Calculated properties

methylated amorphous SiO2 (a model of SiOCH), with 2.8 Si-CH3 and 1.4 OH per nm², NH3 adsorbed on a full inhibitor layer of bis(dimethylamino)dimethylsilane (bound by SiMe2(NMe2)2 + H* → SiC4H12N* + C2H7N; 0.7 per nm²), 1.45 nm² cell
functional: transition-state theory on HSE06-D3(BJ)//r²SCAN+rVV10
remark: r2SCAN+rVV10 missed its lab check on layers' densities and losses; one patch of a glass that a learned potential made; the slab may have a lower form
molecular desorption activation energy from the local Arrhenius slope at 250 °C: 0.25 eV
log10 k_des (k_des in s⁻¹) for desorption of the intact molecule at 150 °C: 11.1
log10 k_des (k_des in s⁻¹) for desorption of the intact molecule at 250 °C: 11.7
log10 k_des (k_des in s⁻¹) for desorption of the intact molecule at 350 °C: 12.0
log10 k_des (k_des in s⁻¹) for desorption of the intact molecule at 450 °C: 12.3